Simulation summary

monoclinic Sb₂O₂(CO₃) [#8] by r2SCAN+rVV10 => formation enthalpy -1.4 eV per atom
tetragonal MnSnMoO₆ [#102] by r2SCAN+U => formation enthalpy -2.0 eV per atom
monoclinic Y₂Ti₄Al₃C₃ [#15] by DFT (r2SCAN) => formation enthalpy -0.8 eV per atom
tetragonal Pd₃Cu₄Ag [#139] by DFT (r2SCAN) => formation enthalpy -0.1 eV per atom
rhombohedral Tl₃Sc₃HfS₈ [#166] by DFT (r2SCAN) => formation enthalpy -1.7 eV per atom
cubic Mn₁₂Fe₁₇ [#217] by DFT (r2SCAN) => formation enthalpy 0.2 eV per atom
monoclinic NiCu₂Ga₈ [#12] by DFT (r2SCAN) => formation enthalpy 0.0 eV per atom
Na6Ca3Mn(CO3)6F2 [P1] by r2SCAN+U => formation enthalpy -2.3 eV per atom
orthorhombic Ba₅Rh₂Au₂ [#64] by DFT (r2SCAN) => formation enthalpy -0.4 eV per atom
orthorhombic Ca₂CdSb₂ [#62] by r2SCAN+rVV10 => formation enthalpy -1.0 eV per atom
hexagonal LaCuAgZn₃ [#187] by DFT (r2SCAN) => formation enthalpy -0.3 eV per atom
PtCuGa [C2/m] by DFT (r2SCAN) => formation enthalpy -0.4 eV per atom
orthorhombic RbKBeH₄ [#63] by DFT (r2SCAN) => formation enthalpy -0.3 eV per atom
hexagonal V₄InC₂As [#187] by DFT (r2SCAN) => formation enthalpy -0.5 eV per atom
monoclinic RbSrCdCl₅ [#15] by r2SCAN+rVV10 => formation enthalpy -2.1 eV per atom
hexagonal Ta₂GaB [#194] by DFT (r2SCAN) => formation enthalpy -0.5 eV per atom